Computed values

Neutral V_O (next to 2 Nb) in monoclinic Ca2Nb3O8 (space group C2/m, no. 12) (26-atom supercell, elemental reference states) was studied in r2SCAN+rVV10 (remark: doubtful: a missing or small moment may come from starting with too little spin, or none), where its formation enthalpy equals 6.19 eV. Within MS1, neutral V_Rh in tetragonal RhHg2 (space group P4/mmm, no. 123) (24-atom host supercell, Rh-rich regime) (remark: doubtful: it includes the strain energy of another functional's geometry) is found to have a formation enthalpy of 0.61 eV. Neutral V_As (next to 2 Al and 2 In) in orthorhombic In3Al2P2As3 (space group Imm2, no. 44) (30-atom supercell, elemental reference states) was studied in r²SCAN, where its formation enthalpy equals 3.51 eV. Neutral V_Pt (5-fold site) in tetragonal BaPt2Ga2 (space group P4/nmm, no. 129) (30-atom supercell, elemental reference states) was studied in r²SCAN, where its formation enthalpy equals 2.08 eV.